compound, space group, case, theory, remark, result
hafnon (HfSiO4), -, interstitial N, r2SCAN with HSE06 band edges, a lower state may be missing, "ZPL position for electron capture by a center of charge 0 4.19 eV; d_FC (electron capture, initial charge state 0) 1.58 eV; mean phonon energy E_ph for capture of an electron by the 0 charge state 78 meV; S (Huang–Rhys, lower bound) for e⁻ capture at q = 0 20.2; classical ΔE_b for nonradiative electron capture at charge 0 1.08 eV; PL band width W(300 K) for electron capture by the 0 state 0.87 eV"
InAlP2, P-4m2, Ag on Al's site, DD-RSH-CAM, -, "ZPL position for electron capture by a center of charge -1 1.34 eV; d_FC (electron capture, initial charge state -1) 0.14 eV; mean phonon energy E_ph for capture of an electron by the -1 charge state 31 meV; S (Huang–Rhys, lower bound) for e⁻ capture at q = -1 4.4; classical ΔE_b for nonradiative electron capture at charge -1 2.63 eV; peak emission energy E_em for electron capture at charge -1 (if radiative) 1.20 eV"